Calculated properties

| compound | symmetry | system | method | remark | result | lab value |
|---|---|---|---|---|---|---|
| Hf3TaNb2C6 | #12 | - | BEEF-vdW | doubtful: it includes the strain energy of another functional's geometry | formation energy -0.84 eV per atom | - |
| MgYCu4 | #216 | - | SevenNet-l3i5 (machine-learned potential) | - | formation energy -0.24 eV per atom | - |
| CdI2-type PdTe2 | - | - | PBEsol+DMFT | - | largest paramagnetic-state d-shell local moment at long times 0.034 μ_B; maximum equal-time d-shell moment 0.816 μ_B | - |
| MgY2Zn2Cd2 | #12 | - | r²SCAN | - | mean atomic volume 22.0 A^3/atom | - |
| Sc2Cu2Sn | P4/mbm | - | LDA | - | mean density of states in a window of roughly ±0.2 eV centred on E_F 0.520 states/eV per atom | - |
| Bi2Pd | #225 | neutral Pd vacancy, Pd-rich limit, 24-atom supercell | SCAN | doubtful: it includes the strain energy of another functional's geometry | defect formation enthalpy ΔH_f 1.14 eV | - |
| Hf4GeC2Bi | P-6m2 | (11-20) surface, 6.7 Å film | HSE06 | - | mean density of states in a window of roughly ±0.2 eV centred on E_F 0.337 states/eV per atom | - |
| C11b Ti2Pd (101) | - | d_slab = 8.8 Å | r²SCAN | - | mean density of states in a window of roughly ±0.2 eV centred on E_F 1.008 states/eV per atom | - |
| A15 Mo (001) | - | d_slab = 5.6 Å | LDA | - | vacuum work function 4.39 eV | Mo (Im-3m): work function = 4.5 eV (single crystal, (001) face, thermionic emission) |
| Ba2SrS3 | - | (100) thin film, thickness ≈ 11 Å, indexed as {110} in the underlying cubic cell, Pb substituted for the outermost Ba | HISS | - | ionization energy 5.32 eV | - |
| Li2ReI6 | #162 | - | rVV10 | not the ground state; doubtful | conduction-band effective mass 0.87 m_0 | - |
| Zr4NbPd3 (110) | #123 | d_slab = 7.2 Å | GGA-PBEsol | - | surface energy 1.80 J m⁻² | - |
| LaSe2 (001) | #14 | d_slab = 8.4 Å | LDA | - | electron affinity χ 3.87 eV | - |
| Ti6Bi2N (0001) | #164 | d_slab = 4.8 Å | HSE06 | doubtful: it includes the strain energy of another functional's geometry | surface energy 1.50 J m⁻² | - |
| Sc2HfIn3 | P4/mmm | (110) surface, 6.7 Å film | HSE06 | - | theoretical band gap E_g 0.00 eV | - |
| Ta2Nb4C3N3 | #164 | S at the N position (next to 6 Ta), substitution level 1/12 | HSE06 | - | mean density of states in a window of roughly ±0.4 eV centred on E_F 0.252 states/eV per atom | - |
| ordered NbSe0.75S1.25 | #8 | - | LDA | doubtful: it includes the strain energy of another functional's geometry | energy relative to the composition-weighted average of NbSe2 and NbS2 in their P-3m1 forms 0.453 meV/atom | - |
| Sc7CoBr12 | #148 | Se at the Br position (site 1 of 2), with 4.17% selenium | GGA-PBEsol | - | net spin magnetization integrated over the cell 0.996 μ_B; maximum local spin moment 0.066 μ_B | - |
| HfVW2O10 | Cm | - | r²SCAN | - | mean density of states in a window of roughly ±0.4 eV centred on E_F 0.124 states/eV per atom; near-E_F spin polarization 76.08 %; maximum local spin moment 0.730 μ_B | - |
| CuZnAs | #216 | Cd at the Zn position, substitution level 1/8 | HSE03 | - | mean density of states in a window of roughly ±0.4 eV centred on E_F 0.201 states/eV per atom | - |
| Ag2ZnSnS3Te | P1 | As substituting for S (site 2 of 2), 1 in 15 | HSE06 | - | theoretical widest band gap in the vicinity of the Fermi level 0.713 eV; theoretical energy separation between the highest filled and lowest empty states 0.000 eV | - |
| In4Pb3GeTe4 | Pm | - | rVV10 | doubtful: the cell and its end members may not have kept one structure | energy relative to the composition-weighted average of InGeTe and InPbTe in their R-3m forms 2.958 meV/atom | - |
| LaRhNiSnAs (100) | #129 | d_slab = 6.4 Å | r²SCAN | doubtful: the cell's symmetry or starting geometry may have kept it from a lower structure | vacuum work function 3.90 eV | - |
| Nb3Si2 | #127 | Mn at the Si position, substitution level 1/12 | vdW-DF-cx | - | mean density of states in a window of roughly ±0.4 eV centred on E_F 0.591 states/eV per atom; near-E_F spin polarization -6.83 %; net spin magnetization integrated over the cell 1.691 μ_B; maximum local spin moment 1.860 μ_B | - |
| Ti2Co3Si (10-10) | #194 | d_slab = 12.4 Å | GGA-PBEsol | - | surface energy 2.95 J m⁻² | - |
| Y2V2O7 (110) | #12 | d_slab = 5.3 Å | r2SCAN+D3(BJ) | - | vacuum work function 3.45 eV | - |
| YIr3 (100) | #12 | d_slab = 8.6 Å | vdW-DF-cx | - | mean density of states in a window of roughly ±0.2 eV centred on E_F 0.975 states/eV per atom | - |
| MgInAlTe4 | #82 | Hf at the In position, substitution level 1/5 | LAK | doubtful: it includes the strain energy of another functional's geometry | substitution energy 0.61 eV | - |
| ZrNb3O6 | #148 | Hf at the Nb position, substitution level 1/12 | r2SCAN+D3(BJ)-ATM | - | net spin magnetization integrated over the cell 1 μ_B; maximum local spin moment 0.123 μ_B | - |
| CoRu3Cu2Al6 | I4mm | - | PET-OMat-S (machine-learned potential) | - | mean atomic volume 13.2 A^3/atom | - |
| MgZn2Se2Te (100) | #44 | d_slab = 6.2 Å | LDA | doubtful: it includes the strain energy of another functional's geometry | surface energy 0.52 J m⁻² | - |
| ordered Hf0.25Zr0.75Re2 | #156 | - | GGA-PBEsol | - | formation energy -0.36 eV per atom | - |